## Rb2PaWO6 [Fm-3m, No. 225]
r²SCAN results
mean Bader charge (Rb): 0.83 e
mean Bader charge (Pa): 2.88 e
mean Bader charge (W): 2.90 e
mean Bader charge (O): -1.24 e

## LaPt2As2 [I4/mmm]
r²SCAN results
mean Bader charge (La): 1.71 e
mean Bader charge (Pt): -0.78 e
mean Bader charge (As): -0.07 e

## Ag2ScSn3Te6 [C2/m, No. 12]
r2SCAN+rVV10 results
mean Bader charge (Ag): 0.24 e
mean Bader charge (Sc): 1.66 e
mean Bader charge (Sn): 0.73 e
mean Bader charge (Te): -0.72 e

## BaSr2Zn2 [C2/c]
r²SCAN results
mean Bader charge (Ba): 1.05 e
mean Bader charge (Sr): 0.76 e
mean Bader charge (Zn): -1.28 e

## YCo6Sn6 [Immm, No. 71]
r²SCAN results
mean Bader charge (Y): 1.56 e
mean Bader charge (Co): -0.19 e
mean Bader charge (Sn): -0.07 e

## Zr2Pd2Zn [P4/mbm]
r²SCAN results
mean Bader charge (Zr): 1.62 e
mean Bader charge (Pd): -1.48 e
mean Bader charge (Zn): -0.28 e

## Ca2ZnIn [P4/mmm, No. 123]
r²SCAN results
mean Bader charge (Ca): 1.31 e
mean Bader charge (Zn): -1.08 e
mean Bader charge (In): -1.53 e

## Gd2TiO5 [Pnma]
r²SCAN results
mean Bader charge (Gd): 2.18 e
mean Bader charge (Ti): 2.27 e
mean Bader charge (O): -1.33 e

## ScMg2Ir2 [Cmmm, No. 65]
r²SCAN results
mean Bader charge (Sc): 1.62 e
mean Bader charge (Mg): 1.36 e
mean Bader charge (Ir): -2.17 e

## Hf3CoGa3Ge2 [P-62m, No. 189]
r²SCAN results
mean Bader charge (Hf): 1.45 e
mean Bader charge (Co): -0.92 e
mean Bader charge (Ga): -0.14 e
mean Bader charge (Ge): -1.51 e

## GdIr2 [Fd-3m, No. 227]
r²SCAN results
mean Bader charge (Gd): 1.58 e
mean Bader charge (Ir): -0.79 e

## SrTaRuAs2 [I-4m2, No. 119]
r²SCAN results
mean Bader charge (Sr): 1.45 e
mean Bader charge (Ta): 1.35 e
mean Bader charge (Ru): -0.52 e
mean Bader charge (As): -1.14 e

## Mg2Pd5As [Pbam]
r²SCAN results
mean Bader charge (Mg): 1.61 e
mean Bader charge (Pd): -0.63 e
mean Bader charge (As): -0.08 e

## ErMo2Al4 [I4/mmm, No. 139]
r²SCAN results
mean Bader charge (Er): 1.44 e
mean Bader charge (Mo): -0.91 e
mean Bader charge (Al): 0.10 e

## Al2TiBr8 [C2/c]
r2SCAN+U+rVV10 results
mean Bader charge (Al): 2.36 e
mean Bader charge (Ti): 1.47 e
mean Bader charge (Br): -0.77 e

## Y3Al5 [Cmcm, No. 63]
r²SCAN results
mean Bader charge (Y): 1.46 e
mean Bader charge (Al): -0.88 e

## YRhZn [P-62m, No. 189]
r²SCAN results
mean Bader charge (Y): 1.65 e
mean Bader charge (Rh): -1.53 e
mean Bader charge (Zn): -0.12 e

## LiAcSnSe3 [P21/m, No. 11]
r2SCAN+rVV10 results
mean Bader charge (Li): 0.87 e
mean Bader charge (Ac): 1.99 e
mean Bader charge (Sn): 0.96 e
mean Bader charge (Se): -1.27 e

## K2NaInAs2 [Ibam, No. 72]
r2SCAN+rVV10 results
mean Bader charge (K): 0.76 e
mean Bader charge (Na): 0.79 e
mean Bader charge (In): 0.63 e
mean Bader charge (As): -1.47 e

## Zn3(TeO3)2Cl2 [C2/m, No. 12]
r2SCAN+rVV10 results
mean Bader charge (Zn): 1.38 e
mean Bader charge (Te): 2.32 e
mean Bader charge (Cl): -0.71 e
mean Bader charge (O): -1.22 e

## Rh5Pt3 [P4/mmm, No. 123]
r²SCAN results
mean Bader charge (Rh): 0.13 e
mean Bader charge (Pt): -0.21 e

## Ba20Ga5Rh7O44 [Pm, No. 6]
r²SCAN results
mean Bader charge (Ba): 1.59 e
mean Bader charge (Ga): 1.87 e
mean Bader charge (Rh): 1.69 e
mean Bader charge (O): -1.20 e

## Hg2P2O7·2H2O [P-1, No. 2]
r²SCAN results
mean Bader charge (Hg): 1.26 e
mean Bader charge (H): 0.63 e
mean Bader charge (P): 3.86 e
mean Bader charge (O): -1.42 e

## Cu2Au7 [P-62m, No. 189]
r²SCAN results
mean Bader charge (Cu): 0.37 e
mean Bader charge (Au): -0.11 e